According to PBE, 3R-CaSi2 in R-3m has a resistivity times mean free path, ρλ (in the basal plane) of 41.81 10⁻¹⁶ Ω m² and a resistivity times mean free path, ρλ (along c) of 36.35 10⁻¹⁶ Ω m².

According to PBEsol, TiTaC in P3m1 (on the lattice of TiWC) has a resistivity times mean free path, ρλ (in the basal plane) of 7.570 10⁻¹⁶ Ω m² and a resistivity times mean free path, ρλ (along c) of 9.070 10⁻¹⁶ Ω m².

At the r2SCAN level, tetragonal Ta3W in #123 shows a resistivity times mean free path, ρλ (in the basal plane) of 5.072 10⁻¹⁶ Ω m² and a resistivity times mean free path, ρλ (along c) of 6.344 10⁻¹⁶ Ω m².

At the r2SCAN level, WSiC2 in R3m shows a resistivity times mean free path, ρλ (in the basal plane) of 13.38 10⁻¹⁶ Ω m² and a resistivity times mean free path, ρλ (along c) of 27.32 10⁻¹⁶ Ω m².

According to r2SCAN, AlB2-type lutetium diboride has a resistivity times mean free path, ρλ (in the basal plane) of 10.40 10⁻¹⁶ Ω m² and a resistivity times mean free path, ρλ (along c) of 12.48 10⁻¹⁶ Ω m².

According to LDA, cubic Au (gold) in #225 (-2% biaxial strain in the (001) plane) has a resistivity times mean free path, ρλ (in the basal plane) of 8.402 10⁻¹⁶ Ω m² and a resistivity times mean free path, ρλ (along c) of 8.178 10⁻¹⁶ Ω m².

According to PBEsol, tetragonal MoCoSi4 in #123 has a resistivity times mean free path, ρλ (in the basal plane) of 16.57 10⁻¹⁶ Ω m², a resistivity times mean free path, ρλ (along c) of 30.68 10⁻¹⁶ Ω m², a Poisson's ratio (Hill average) of 0.236, a longitudinal speed of sound in a polycrystal of 8.037 km/s, a transverse speed of sound in a polycrystal of 4.722 km/s and an elastic Debye temperature of 672.2 K.

According to r2SCAN, hexagonal PdCd in #187 has a resistivity times mean free path, ρλ (in the basal plane) of 9.770 10⁻¹⁶ Ω m² and a resistivity times mean free path, ρλ (along c) of 11.39 10⁻¹⁶ Ω m².

At the r2SCAN level, ZrF2 in I4/mmm shows a resistivity times mean free path, ρλ (in the basal plane) of 28.21 10⁻¹⁶ Ω m² and a resistivity times mean free path, ρλ (along c) of 6.024 10⁻¹⁶ Ω m².

According to PBEsol, tetragonal Al2Hf in #139 has a resistivity times mean free path, ρλ (in the basal plane) of 11.36 10⁻¹⁶ Ω m² and a resistivity times mean free path, ρλ (along c) of 17.61 10⁻¹⁶ Ω m².

According to r2SCAN, tetragonal AlRhMoNb in #99 has a resistivity times mean free path, ρλ (in the basal plane) of 8.797 10⁻¹⁶ Ω m² and a resistivity times mean free path, ρλ (along c) of 14.90 10⁻¹⁶ Ω m².

At the RPBE level, fcc copper (+2.25% biaxial strain in the (001) plane, other dimensions held) shows a resistivity times mean free path, ρλ (in the basal plane) of 7.110 10⁻¹⁶ Ω m², a resistivity times mean free path, ρλ (along c) of 7.175 10⁻¹⁶ Ω m², an energy relative to the unstrained cell of 9.524 meV/atom and a mean in-plane stress, positive in tension of 4.925 GPa.

At the PW91 level, alpha-titanium (+3% biaxial strain in the (0001) plane, other dimensions held) shows a resistivity times mean free path, ρλ (in the basal plane) of 12.12 10⁻¹⁶ Ω m², a resistivity times mean free path, ρλ (along c) of 11.30 10⁻¹⁶ Ω m², an energy relative to the unstrained cell of 20.72 meV/atom and a mean in-plane stress, positive in tension of 6.818 GPa.

At the PBEsol level, tetragonal AlCuAgZr in #99 (on the lattice of TiAgCuAl) shows a resistivity times mean free path, ρλ (in the basal plane) of 7.424 10⁻¹⁶ Ω m² and a resistivity times mean free path, ρλ (along c) of 16.65 10⁻¹⁶ Ω m².

At the PBEsol level, nickeline (nickel monoarsenide) in #194 shows a resistivity times mean free path, ρλ (in the basal plane) of 8.348 10⁻¹⁶ Ω m² and a resistivity times mean free path, ρλ (along c) of 7.710 10⁻¹⁶ Ω m².

At the PBEsol level, tetragonal AgPt in #141 shows a resistivity times mean free path, ρλ (in the basal plane) of 14.99 10⁻¹⁶ Ω m² and a resistivity times mean free path, ρλ (along c) of 11.71 10⁻¹⁶ Ω m².

At the PBEsol level, NiAs-type palladium monoantimonide shows a resistivity times mean free path, ρλ (in the basal plane) of 10.04 10⁻¹⁶ Ω m² and a resistivity times mean free path, ρλ (along c) of 10.35 10⁻¹⁶ Ω m².

According to r2SCAN, hexagonal Cu2La in #191 (+0.8% uniaxial strain along [0001]) has a resistivity times mean free path, ρλ (in the basal plane) of 10.03 10⁻¹⁶ Ω m², a resistivity times mean free path, ρλ (along c) of 15.81 10⁻¹⁶ Ω m², an energy relative to the unstrained cell of 0.157 meV/atom and a uniaxial stress, positive in tension of 0.387 GPa.

According to PBEsol, tetragonal Ga2CuIr in #123 (on the lattice of IrCuAl2) has a resistivity times mean free path, ρλ (in the basal plane) of 17.50 10⁻¹⁶ Ω m² and a resistivity times mean free path, ρλ (along c) of 8.974 10⁻¹⁶ Ω m².

At the PBEsol level, TaVC2 in P-6m2 (on the lattice of TaNbC2) shows a resistivity times mean free path, ρλ (in the basal plane) of 11.84 10⁻¹⁶ Ω m² and a resistivity times mean free path, ρλ (along c) of 6.172 10⁻¹⁶ Ω m².

At the LDA level, Y2Si in R-3m shows a resistivity times mean free path, ρλ (in the basal plane) of 18.70 10⁻¹⁶ Ω m² and a resistivity times mean free path, ρλ (along c) of 22.26 10⁻¹⁶ Ω m².

At the r2SCAN level, cubic Rb (elemental rubidium) in #229 (+2.4% biaxial strain in the (111) plane) shows a resistivity times mean free path, ρλ (in the basal plane) of 27.04 10⁻¹⁶ Ω m², a resistivity times mean free path, ρλ (along c) of 27.13 10⁻¹⁶ Ω m², an energy relative to the unstrained cell of 1.652 meV/atom and a mean in-plane stress, positive in tension of 0.120 GPa.

According to r2SCAN, kotulskite (PdTe) in P63/mmc (-2.4% uniaxial strain along [0001]) has a resistivity times mean free path, ρλ (in the basal plane) of 11.67 10⁻¹⁶ Ω m², a resistivity times mean free path, ρλ (along c) of 6.729 10⁻¹⁶ Ω m², an energy relative to the unstrained cell of 4.194 meV/atom and a uniaxial stress, positive in tension of -2.624 GPa.

According to PBEsol, trigonal Mo2W in #164 has a resistivity times mean free path, ρλ (in the basal plane) of 6.902 10⁻¹⁶ Ω m² and a resistivity times mean free path, ρλ (along c) of 6.504 10⁻¹⁶ Ω m².